Simulation summary

With r²SCAN, we obtain for Hf1 Ni1 P1 Zr1 (#11) a mean ε2 over 800–2500 nm (interband only, no Drude term) of 35.

Calculations on Na1 P2 S6 Sc1 (#43) with r²SCAN yield an E_g (r2SCAN, no SOC) of 2.99 eV.

With r2SCAN+rVV10, we obtain for AgSc5Te8 (F-43m) a bandgap pressure coefficient α_P of -33.8 meV/GPa, a calculated V(dE_g/dV) of 1.75 eV, a calculated hydrostatic deformation potential of the lowest direct gap (dE/d ln V) of 1.75 eV and a bulk modulus of 51.7 GPa.

With r2SCAN shifted to the HSE06 gap, we obtain for CoGa2IO8 (Cmmm) a calculated onset energy in excess of the band gap E_g of 0.52 eV, an absorption threshold for vertical transitions at α = 10 μm⁻¹ of 3.89 eV, an α_direct at λ = 589 nm of 0.00 per μm and a photovoltaic efficiency limit of a 0.5 μm film from direct optical transitions of 6.9 %.

With r²SCAN, we obtain for N1 Rh2 Zr4 (#227) a reflectance trough wavelength of 490 nm and a dip reflectance of 42 %.

Calculations on Br2 Cr1 F1 Tl1 (#123) with r2SCAN+U+rVV10 yield an interband ε_2 at 3 eV of 0.48 and an interband ε_2 at 5 eV of 5.6.

Calculations on Hf1 In4 Sc5 (#123) with r²SCAN yield a maximum spin moment within an atomic sphere of 0.39 μ_B.

Calculations on Eu1 Mg1 O6 Si2 (#15) with r²SCAN yield a magnetic moment of 0.70 Bohr magnetons per atom.

Calculations on CePd2Sn3 (Pbcm) with r²SCAN yield a Ce 5d partial density of states at the Fermi level per eV per Ce atom of 0.50, a Ce 4f partial density of states at the Fermi level per eV per Ce atom of 0.35, a Pd 4d partial density of states at the Fermi level per eV per Pd atom of 0.17, a Sn 5s partial density of states at the Fermi level per eV per Sn atom of 0.050 and a Sn 5p partial density of states at the Fermi level per eV per Sn atom of 0.33.

With r²SCAN, we obtain for Au4 Ca1 Zn6 (#187) a ρ × λ (worst axis) of 17.3 ×10⁻¹⁶ Ω m².

Calculations on Ca4AlGe3 (Pmm2) with r²SCAN yield an Al–Ge nearest-neighbor distance of 2.57 Å, a nearest-neighbour spacing d(Ge–Ge) of 2.60 Å and a Ca–Ge nearest-neighbor distance of 3.10 Å.

Calculations on Ta4MoS10 (Cm) with HSE06 yield a largest magnitude of the magnetisation integrated over one Ta-centred atomic sphere of 0.38 μ_B.